Hf2SnS2Se4 (C2) by B1WC → calculated smallest direct gap 1.319 eV
rhombohedral nickel carbide, -1.2% biaxial strain in the (0001) plane by r2SCAN → density of states within about 0.2 eV of the Fermi level 0.629 states/eV per atom, energy relative to the unstrained cell 2.669 meV/atom, mean in-plane stress, positive in tension -3.773 GPa
SnCuZr6 (Pm-3) by LDA → density of states within about 0.2 eV of the Fermi level 0.638 states/eV per atom
InAg2ScO4 (P-3m1) by PBEsol → calculated smallest direct gap 1.534 eV